Q: What does DFT-r2SCAN give for an In atom (with a share of the trapped electrons; neighbours O at 2.06, 2.14 and 2.25 Å; nearest metal Ga at 2.68 Å; 2.27 Å from the defect) at an O vacancy (charge 0; the missing O was bonded to 1 In, 1 Ga and 2 Zn; nearest metals Ga at 1.8 Å, In at 2.3 Å, Zn at 2.5 Å, Zn at 2.5 Å and Zn at 3.2 Å) in amorphous InGaZnO4 (remark: such values missed their lab check, which had only other elements; a learned potential made the glass)?
A: The ¹¹⁵In NMR quadrupolar coupling parameter C_Q is -420 MHz and the asymmetry parameter of the nuclear quadrupole interaction is 0.46.